{"compound": "wz-ZnO with a cation-site Mg concentration of 50%", "system": "stress-free, one quasi-random Zn24Mg24O48 cell", "method": "r2SCAN", "remark": "not checked against measurements", "lattice constant a [Å]": 3.254, "lattice constant c [Å]": 5.151}
{"compound": "gas-phase dissociation SiCpH2⁻ (rearranged) → SiCpH⁻ (rearranged) + H", "method": "ωB97M-V//ωB97X-D3(BJ)", "remark": "not checked against measurements", "dissociation energy D_0 [eV]": 3.31}
{"compound": "Al", "space_group": "No. 225", "system": "randomly distributed B interstitials, 5.8 per 100 lattice sites", "method": "PBEsol", "Fermi-level DOS per atom [states/(eV atom)]": 0.39}
{"compound": "monoclinic HfO2(010) between Mo(110) electrodes", "system": "O atom (bonded to 3 Hf at 2.06 to 2.10 Å; 3.5 Å into the monoclinic HfO2(010) from the electrode's outer plane) in a stack", "method": "r2SCAN ΔSCF", "remark": "atoms' shifts narrowly missed their lab check; one small model of the interface; the oxide's binding energies are probably too high", "Fermi-level-referenced O 1s binding energy (calibrated with one measured line) [eV]": 530.99}
{"compound": "amorphous In-Ga-Zn oxide (In:Ga:Zn = 1:3:6)", "system": "O atom (bonded to 2 In and 1 Zn; 2.70 Å from the defect) at interstitial H (charge -1; as H on metal; nearest metals Zn at 1.7 Å, In at 1.8 Å, In at 2.7 Å, Zn at 3.3 Å and In at 3.4 Å)", "method": "r2SCAN", "remark": "such values missed their lab check; a learned potential made the glass; usually not the lowest form at this charge", "¹⁷O C_Q [MHz]": 3.78, "η_Q": 0.89}
{"compound": "gaseous SiCl3(OtBu)", "system": "name: (tert-butoxy)trichlorosilane", "method": "ωB97M-V without VV10//ωB97X-D3(BJ)", "remark": "not checked against measurements", "static isotropic electronic polarizability α_iso [Å^3]": 17.2}
{"compound": "gas-phase reaction SiH3Br → SiH3 + Br", "method": "a collision-limit estimate on CCSD(T)//PBE0-D3(BJ) with Lindemann falloff", "remark": "not checked against measurements", "log₁₀ k_ub (s⁻¹), upper bound at T = 300 °C and p(N2) = 100 Pa": -20.6}
{"compound": "methylated amorphous SiO2 with 2.8 Si-CH3/nm² and 1.4 OH/nm² (model of SiOCH)", "system": "reaction O-H* + SiMe2(nOct)(NMe2) → O-SiMe2(nOct)* + HNMe2 (SiMe2(nOct)(NMe2) = (dimethylamino)dimethyl(octyl)silane), 2.90 nm² cell", "method": "ωB97M-V//r2SCAN+rVV10", "remark": "r2SCAN+rVV10 missed its lab check on barriers; one patch of a glass that a learned potential made; the slab may have a lower form", "activation barrier from the adsorbed state [eV]": 0.57, "energy of the transition state with respect to the separated reactants [eV]": -0.60}
{"compound": "4H-SiC", "space_group": "P63mc", "system": "Ba on Si's site, 4H polytype, quasi-cubic (k) Si site, charge -2, no free-carrier scattering, 1e20 defects/cm³, averaged over directions", "method": "r2SCAN + T-matrix and Boltzmann transport", "remark": "this method missed its lab check on dopants that give free carriers; the defect's scattering is probably a little low", "thermal conductivity (lattice part, 200 K) [W m⁻¹ K⁻¹]": 173, "thermal conductivity (lattice part, 400 K) [W m⁻¹ K⁻¹]": 101, "thermal conductivity (lattice part, 600 K) [W m⁻¹ K⁻¹]": 76.0}
{"compound": "Rh(acac)3 adsorbed on Rh(111) precovered with 5.7 CO per nm²", "system": "1.57 nm² cell, acac: acetylacetonate", "method": "rev-vdW-DF2", "net QTAIM charge on the adsorbate [e]": -0.23, "work-function difference between the surface with and without the adsorbate [eV]": -1.98, "ω_max of the adsorbate (harmonic) [cm^-1]": 3117}
{"compound": "a single C adatom on monolayer MoS2", "method": "rev-vdW-DF2", "remark": "the same calculation in r2SCAN+rVV10 missed its lab check on barriers; the adatom is metastable, as it's lower once it enters or rearranges the surface; it may sink or react before it hops; assumes that the spin changes freely along the path", "hopping barrier along the easiest diffusion direction [eV]": 0.719}
{"compound": "monoclinic HfO2", "space_group": "No. 14", "system": "Ti dopant on a Hf site adjacent to an interstitial H atom, charge 0, spin 1/2, about C1 symmetry, nucleus: O with 1 Ti at 2.09 Å and 3 Hf at 2.12 to 2.22 Å, 2.09 Å from the atom with the most spin", "method": "DD-PBE0 on HSE06 geometries", "isotropic hyperfine interaction with the oxygen-17 nucleus [MHz]": 1.41, "¹⁷O anisotropic hfi parameter (A∥ − a)/2 [MHz]": -3.56, "¹⁷O C_Q [MHz]": 0.69, "spin density integrated over the atom's Voronoi cell [electrons]": 0.023}